Calculated properties

Task: estimate the PBEsol result for a neutral missing H atom in ε-TiH$_{2}$ (under +1.6% of biaxial strain in the (001) plane, 24-atom cell).
Answer: mean outward shift of the defect site's first shell of neighbours -0.019 Å and largest shift of a host atom 0.056 Å

Q: What does PBE give for Al$_{3}$Ga$_{3}$Sb$_{2}$P$_{4}$ [Cm, No. 8] (remark: doubtful: it includes the strain energy of another functional's geometry)?
A: The energy of mixing from GaAlP2 and GaAlSb2 in the Cm structure is 32.01 meV/atom.

Q: What does PBE give for Zn$_{2}$CdMg$_{3}$O$_{6}$ [P3m1, No. 156]?
A: The lattice constant a is 3.343 Å and the lattice constant c is 16.12 Å.

Task: estimate the LDA result for the (11$\bar{2}$0) facet of GaLiSe$_{2}$ [R3m, No. 160] (6.1 Å film).
Answer: ionization potential 6.0 eV

Q: What does vdW-DF-cx give for GeSiCSn [P63mc]?
A: The density of states within about 0.4 eV of the Fermi level is 0.075 states/eV per atom.

Task: estimate the PBE result for PtCoSi$_{2}$ [Pmn2$_{1}$, No. 31].
Answer: density of states within about 0.2 eV of the Fermi level 0.203 states/eV per atom

Q: What does LDA give for the (10$\bar{1}$0) facet of Sc$_{2}$YN$_{3}$ [P$\bar{3}$m1, No. 164] (5.6 Å film)?
A: The surface energy is 3.4 J/m².

Q: What does r2SCAN give for Ta$_{2}$LiNaO$_{6}$ [R3, No. 146]?
A: The volume is 12 Å³ per atom.

Task: estimate the r2SCAN result for Hf$_{3}$N$_{2}$ [C2/m, No. 12].
Answer: lattice constant a 5.542 Å, lattice constant b 3.200 Å, lattice constant c 7.973 Å, density 13.60 g/cm³, mean distance to the nearest neighbour 2.261 Å and mean distance from Hf to its 3 nearest neighbours 2.275 Å

Q: What does SevenNet-0 (machine-learned potential) give for Pd$_{2}$NiCs$_{2}$Se$_{4}$ [Fmmm, No. 69]?
A: The shear modulus (Hill average) is 6.05 GPa, the Young's modulus (Hill average) is 16.04 GPa, the highest zone-centre vibration of the computed cell is 236.9 cm⁻¹, the energy of mixing from Cs2Ni3Se4 and Cs2Pd3Se4 in the Fmmm structure is -3.911 meV/atom, the Poisson's ratio (Hill average) is 0.325 and the longitudinal speed of sound in a polycrystal is 2.093 km/s.

Q: What does AM05 give for the (110) surface of PbGe [F-43m] (4.6 Å film)?
A: The computed smallest direct gap is 0.950 eV.

Q: What does LDA give for a two-dimensional (2D) nanosheet of Mo$_{2}$S$_{3}$Te [Cm, No. 8] (1 layer)?
A: The computed smallest direct gap is 1.462 eV.

Q: What does PBEsol give for the (111) facet of Cu$_{2}$Co [Fm$\bar{3}$m, No. 225] (6.4 Å film) (remark: doubtful: the cells may differ in a second way, such as a distortion that only some of them made, so their differences needn't come from the stated change)?
A: The net magnetic moment is 0.6 μB per atom.

Q: What does PBEsol give for the (0001) facet of A-type Lu$_{2}$O$_{3}$ (5.7 Å film)?
A: The electron affinity is 3.2 eV.
In the lab, Lu2O3 (Ia-3) shows an electron affinity of 2 eV.

Q: What does r2SCAN give for a neutral Al-on-Cu antisite in NiCuAl [Imm2] (27-atom cell)?
A: The density of states within about 0.4 eV of the Fermi level is 0.411 states/eV per atom.

Task: estimate the r2SCAN result for the (001) facet of B19 IrMo [Pmma, No. 51] (4.8 Å film).
Answer: surface energy 2.6 J/m²

Task: estimate the PBE result for the (100) surface of Mn2FeGe [Ama2] (4.2 Å film).
Answer: mean distance to the nearest neighbour 2.499 Å, distance between the film's outermost nuclei 2.586 Å and shortest distance between two atoms 2.367 Å

Q: What does LDA give for the (10$\bar{1}$0) facet of wurtzite InAs [P6$_{3}$mc, No. 186] (7.5 Å film)?
A: The electron affinity is 4.4 eV.
In the lab, InAs (phase not stated) shows an electron affinity of 4.9 eV (vacuum-cleaved surface).

Q: What does PBE give for neutral O in an interstitial position in AlZnMg$_{14}$ [Amm2, No. 38] (32-atom cell)?
A: The largest shift of a host atom is 0.085 Å.

Task: estimate the PBE result for As2Sb2S3Te3 [C2/m].
Answer: volume 29 Å³ per atom

Task: estimate the MACE-MPA-0 (machine-learned potential) result for Ge$_{5}$STe$_{4}$ [Cm, No. 8].
Answer: volume 27 Å³ per atom

Task: estimate the PBEsol result for the (110) surface of WGeSi [I4mm] (4.6 Å film).
Answer: work function 4.6 eV

Task: estimate the PBE result for the (001) facet of orthorhombic ScLaO$_{3}$ [Pnma, No. 62] (5.6 Å film).
Answer: electron affinity 1.9 eV

Q: What does LDA give for Se substituting for N in rock-salt TiN [Fm-3m] (1 in 16)?
A: The density of states within about 0.4 eV of the Fermi level is 0.414 states/eV per atom.